wurtzite aluminum nitride (space group P6$_{3}$mc, #186), substitutional Si on the N site (Si$_{N}$), net spin 1 μB at charge 0 and 0 μB at charge -1 / r²SCAN (remark: this method missed its lab check) / acceptor ionization energy (0/−1) 2.44 eV / E$_{CBM}$ - E(0/−1) 2.47 eV
La/Ta co-doped tetragonal ZrO$_{2}$ (P42/nmc) with 3.12% La and 3.12% Ta on the cation sites, stress-free, one quasi-random Zr30LaTaO64 cell / r2SCAN+rVV10 (remark: not checked against measurements) / one third of the trace of the optical dielectric tensor 5.10
the aqueous equilibrium [CoCl5(H2O)]²⁻ ⇌ [CoCl5(OH)]³⁻ + H⁺ / ωB97M-V/SMD//B3LYP-D4 with 12 explicit outer waters (remark: this method missed its lab check; the method's mean absolute error on like measurements is 1.6 log units; a species may have a lower form; a closed shell was kept, though an open one is lower; a species often fell apart among outer waters) / acid dissociation exponent at 25 °C 8.7 / standard molar Gibbs energy of reaction at 25 °C 49.7 kJ mol⁻¹
CH$_{3}$CH* + O* → CH$_{3}$C* + OH* on Ir(111) / r2SCAN+rVV10//rev-vdW-DF2 (remark: not checked against measurements) / reaction energy with each species adsorbed separately -0.77 eV
an isolated pair of neutral Zn and Ba atoms, lowest electronic state found, spin-unrestricted / scalar-relativistic r2SCAN / net number of unpaired electrons at 1.6 Å 2 / net number of unpaired electrons at 1.8 Å 2 / net number of unpaired electrons at 2 Å 2 / net number of unpaired electrons at 2.2 Å 2 / net number of unpaired electrons at 2.4 Å 2 / net number of unpaired electrons at 2.6 Å 2
cubic indium oxide, substitutional Br on the O site (Br$_{O}$), in its lowest form at each charge / DD-r2SCAN (remark: not checked against measurements) / lowest principal value of the force dipole tensor at defect charge q = +3, Fermi level at the top of the valence band (positive when it dilates the crystal) 18.9 eV / intermediate principal value of the elastic dipole tensor (positive = expansive) for charge state +3, Fermi level at the VBM 23.3 eV / most positive principal value of the elastic dipole tensor for charge state +3, Fermi level pinned at the VBM (positive for an expansive defect) 26.9 eV
an O vacancy near the interface of amorphous SiO2 on amorphous InGaZnO4 (model 2), 5.7 Å into the amorphous SiO2 from interface 2, at a site bonded to 2 Si, Fermi level at the VBM of amorphous InGaZnO4, against O2 molecules / HSE06 (remark: one site in one model; not checked against measurements) / E$_{f}$ (q = +2) 0.60 eV / E$_{f}$ (q = 0) 5.74 eV
clean TiN(100) surface, ordered monolayer of the carboxylic acid C13H26O2 (R-COOH → RCOO* + ½ H2, R = dodecyl), 3.74 molecules per nm², 1 per cell / rev-vdW-DF2 (remark: not checked against measurements) / per-molecule reaction energy ΔE$_{r}$ (from the uncoated surface and gaseous reactant, ΔE$_{r}$ < 0 favorable) -3.22 eV / areal reaction energy ΔE/A (uncoated surface and gas as reference, ΔE < 0 favorable) -12.0 eV/nm² / WF of the uncoated surface 3.20 eV
short-circuited Hf(0001)/Pca2_1-Hf$_{0.5}$Zr$_{0.5}$O$_{2}$(001)/Hf(0001) heterostructure, 8 cation planes thick, ordered alloy, hcp Hf strained to fit the film, abrupt single-domain model, polarization counted from cubic fluorite, at the interface that the polarization points toward / r2SCAN+rVV10 (remark: not checked against measurements; the electrode is strained by up to 5.1%) / number of contacts per unit area between film O and electrode Hf atoms 12.6 per nm² / min. contact length (film O to electrode Hf) 2.10 Å / mean interfacial bond length between film O and electrode Hf 2.20 Å / number of contacts per unit area between film Zr and electrode Hf atoms 16.4 per nm² / min. contact length (film Zr to electrode Hf) 2.96 Å / mean interfacial bond length between film Zr and electrode Hf 3.47 Å
the gas-phase reaction Ta(NEtMe)5 + H2S → Ta(NEtMe)4(SH) + HNEtMe / r2SCAN-D4//PBE0-D3(BJ) (remark: not checked against measurements; the barrier from the reactants' complex may be much higher) / single-step enthalpy of the transition state relative to separated reactants at 298 K 10.4 kJ mol⁻¹
ferroelectric lithium tantalate (space group R3c, #161), substitutional W on the Ta site (W$_{Ta}$) / HSE06 (remark: a less sure level) / zero-phonon line for hole capture in charge state 0 4.22 eV / d$_{FC}$ (hole capture, initial charge state 0) 1.03 eV / mean energy of the phonons coupled to hole capture by a centre of charge 0 91 meV / Huang–Rhys factor (lower bound) for hole capture in the 0 charge state 11.4 / classical hole capture barrier (q = 0) 2.48 eV / luminescence band maximum for radiative capture of a hole by the defect with charge 0 3.20 eV
the reaction CH3NC(CH3)NCH2O* + O* → CH3NC(CH3)NCHO* + OH* on Cu(111) / rev-vdW-DF2 / d(C–H) at the transition state for the bond being cleaved 1.32 Å / H-O separation at the saddle point for the nascent bond 1.33 Å / ν‡ (magnitude of the imaginary frequency, fixed slab) 1479 cm^-1 / Bader charge on the adsorbate in the transition state (net) -1.62 e / change in forward activation energy on including zero-point energy -0.15 eV
interstitial F in a non-crystalline In-Ga-Zn mixed oxide (In:Ga:Zn = 1:3:2 by moles of metal), charge -1, as a fluoride ion, with F bonded to In at 2.12 Å, Zn at 2.35 Å, In at 2.39 Å / r²SCAN (remark: a learned potential made the glass) / highest harmonic frequency from a partial Hessian of the defect atoms only 388 cm^-1 / net atomic charge of that F from Bader analysis -0.80 e
InGaZnO$_{4}$ in a low-density amorphous state at 4.75 g/cm³, Ga atom (bonded to 4 O at 1.83 to 1.86 Å), defect-free, quenched sample 7 / r2SCAN with semicore states (remark: such values missed their lab check; a learned potential made the glass) / ⁷¹Ga quadrupolar coupling constant C_Q 9.8 MHz
A-lanthanum oxide, substitutional C on the O site (C$_{O}$), on the 1a site with 6 La + 6 O neighbours at a mean 2.94 Å / r²SCAN / closest carbon–oxygen distance, charge state +6 1.29 Å / displacement of C from the lattice site in charge state +6 0.78 Å / closest carbon–oxygen distance, charge state +4 1.31 Å / displacement of C from the lattice site in charge state +4 0.39 Å / closest carbon–oxygen distance, charge state +2 1.32 Å / displacement of C from the lattice site in charge state +2 0.05 Å
aluminum and tantalum co-doped ZrO$_{2}$, monoclinic P21/c polymorph, 12.5% and 12.5% of cation sites respectively, stress-free, one quasi-random Zr24Al4Ta4O64 cell / PBEsol (remark: not checked against measurements) / energy difference from the polar Pca2_1 phase, E − E(Pca2_1) -58.9 meV per formula unit
amorphous In-Zn-O with In:Zn = 1:2, O atom (bonded to 1 In and 3 Zn; 3.02 Å from the defect) at an O vacancy (charge +2; the missing O was bonded to 1 In and 3 Zn; nearest metals Zn at 2.0 Å, Zn at 2.2 Å, In at 2.4 Å, Zn at 2.7 Å and Zn at 3.3 Å) / HSE06 on r2SCAN geometries (remark: such values missed their lab check; a learned potential made the glass; includes a lasting rearrangement of the glass) / C_Q(¹⁷O) 5.04 MHz
one He atom on free-standing monolayer 1H-MoS2 with one Mo vacancy / transition-state theory on HSE06-D3(BJ) on r2SCAN+rVV10 geometries (remark: not checked against measurements; rough, by a factor of ten or more; no tunnelling) / per-pore rate of crossing the membrane barrier as log₁₀(r/s⁻¹), from the free gas at 25 °C and 1 bar -15.4 / per-pore rate of crossing the membrane barrier as log₁₀(r/s⁻¹), from the free gas at 400 °C and 1 bar -3.0
Al at the coincidence interface of Cu(111) with Ta-terminated trigonal Ta2N(0001), one solute atom per 0.72 nm², matched at 13:9 surface cells, rotated by 13.9°, Ta2N strained by -1.2% and -1.2% / r²SCAN (remark: this method missed its lab check; an idealized interface, with no sites tried inside the Ta2N; the conductor would break within itself first) / Rice-Wang strengthening energy per solute atom (positive = strengthening, negative = embrittling), solute remaining on the Cu surface -0.05 eV / Δ(2γ_int), solute on the Cu fracture surface -0.01 J m⁻²
beta-silicon nitride (space group P6$_{3}$/m, #176), Si monovacancy (V$_{Si}$), charge -1, spin 1/2, about C1 symmetry, nucleus: N with 2 Si at 1.69 Å, with the most spin / r2SCAN on HSE06 geometries / quadrupolar coupling constant C$_{Q}$ for nitrogen-14 5.03 MHz / spin density integrated over the atom's Voronoi cell 0.746 electrons
SiH$_{3}$N(CH$_{3}$)$_{2}$(ads) → N(CH$_{3}$)$_{2}$(ads) + SiH$_{3}$(ads) on NbSi$_{2}$(10$\bar{1}$2) with Si termination / RPBE//rev-vdW-DF2 (remark: the saddle has no imaginary mode on a rigid slab; it probably has a faster way to split) / reaction barrier measured from the adsorbed reactant 0.35 eV / E$_{a}$,app (from the gas-phase reactant) -0.21 eV
rutile TiO2 with 1 Mg for Ti and 1 interstitial Mg in 16 formula units, lowest arrangement found, stress-free, space group Cm, the ideal rutile cell's axes a ≤ b / r2SCAN+rVV10 (remark: this method missed its lab check; the rutile cell can't hold a distortion that may lower it; undoped rutile TiO2 comes out much too soft) / soft-mode frequency along the a axis 138 cm^-1 / ω$_{soft}$ (E ∥ b) 89 cm^-1 / wavenumber of the soft transverse optical phonon polarised along c 187 cm^-1 / fractional soft-mode contribution to ε$_{ion}$ along a 0.24 / soft-mode share of the b-axis lattice permittivity 0.16 / fraction of the c-axis ionic permittivity due to the soft mode 0.14
Zr2Si (space group I4/mcm) / r²SCAN / lattice parameter a 6.6291 Å / cell length c 5.2977 Å [lab value: a = 6.568 Å (CuAl2 type)]
W(110) (clean surface), reaction SiH3(NSi2H6) → SiH3* + NSi2H6*, 1.13 nm² cell / RPBE//r2SCAN+rVV10 (remark: not checked against measurements; other bonds change too) / energy change of reaction from isolated reactants to adsorbed products -4.03 eV
ZrO$_{2}$ (T phase, P42/nmc symmetry), clamped to the polar phase's (101) plane at +1% biaxial strain, in its own lowest orientation / r2SCAN+rVV10 / mean Bader charge on Zr atoms 2.70 e / mean Bader charge on O atoms -1.35 e
V_O in a-In-Ga-O (In:Ga = 1:1), 180-atom sample no. 4 / HSE06 + transition-state theory with r2SCAN prefactors (remark: a learned potential made the glass; not checked against measurements; corrected for the glass's own relaxation) / Arrhenius activation energy of the defect diffusivity (q = +2, 100–400 °C) 1.57 eV / log10 of the diffusion prefactor in cm²/s (charge +2, 100 to 400 °C) -1.1
H-containing amorphous SiBCN (8 at.% H, simulated as Si$_{28}$B$_{24}$N$_{54}$C$_{8}$H$_{10}$), reaction B-N + H2 → B-H + H-N of one molecule with one B-N bond, at the bond with the lowest transition state found / r2SCAN on r2SCAN+rVV10 geometries (remark: barely checked against measurements; the glass is a bond-switching model; this glass's gap and easiest reactions may be those of defects; probably about 0.2 eV too low, to judge by coupled cluster on molecules) / activation barrier ΔE‡ referenced to the molecule's most stable precursor state at the bond 0.81 eV
tantalum nitride (space group P$\bar{6}$m2, #187), freestanding [2$\bar{1}$$\bar{1}$0]-oriented nanowire, 0.43 nm in diameter,, 4 atoms per repeat, as Ta2N2, 300 K, current along the wire / r²SCAN (remark: not checked against measurements; magnetic here, unlike the bulk, perhaps spuriously) / ballistic conductance 1.50 G₀ / ballistic conductance per unit cross-sectional area 0.791 ×10¹⁵ S/m² / per-area ballistic conductance ratio (G/A)/(G/A)_bulk 22.1 / σ/σ$_{bulk}$ (same constant τ) 34.0 / ballistic conductance fraction max(G↑, G↓)/(G↑ + G↓) 100 %
neutral S atom interacting with a neutral Fe atom in vacuum, lowest electronic state found / scalar-relativistic r2SCAN / HOMO eigenvalue at an interatomic distance of 0.5 Å -5.04 eV / HOMO eigenvalue at an interatomic distance of 0.6 Å -5.73 eV / HOMO eigenvalue at an interatomic distance of 0.7 Å -4.71 eV / HOMO eigenvalue at an interatomic distance of 0.8 Å -5.35 eV / HOMO eigenvalue at an interatomic distance of 0.9 Å -4.84 eV / HOMO eigenvalue at an interatomic distance of 1 Å -4.46 eV
near-interfacial H_i defect in an a-Al$_{2}$O$_{3}$/a-InGaZnO$_{4}$ stack, 0.8 Å into the amorphous InGaZnO4 from interface 1, bonded to 1 O at charge +1, bonded to 1 Ga + 1 Zn at charge -1 / HSE06 (remark: one site in one model; one charge is only metastable; this method missed its lab check) / +1/-1 CTL referenced to the VBM of amorphous InGaZnO$_{4}$ 4.02 eV / (+1/-1) charge transition level below the CBM of amorphous InGaZnO$_{4}$ -1.40 eV / +1/-1 CTL referenced to the VBM of amorphous Al$_{2}$O$_{3}$ 3.63 eV / (+1/-1) charge transition level below the CBM of amorphous Al$_{2}$O$_{3}$ 1.81 eV
diamond-cubic germanium, substitutional Rh (Rh$_{Ge}$), net spin 0 μB at charge +1 and 1 μB at charge 0 / r²SCAN (remark: this method missed its lab check) / E(+1/0) - E$_{VBM}$ 0.12 eV / donor ionization energy (+1/0) 0.33 eV
AlFI* → AlF* + I* step on the Al-terminated γ-TiAl(110) slab / r2SCAN+rVV10//rev-vdW-DF2 (remark: this method puts whole depositions too far uphill; the slab's lower magnetic state isn't used) / reaction energy with each species adsorbed separately 0.33 eV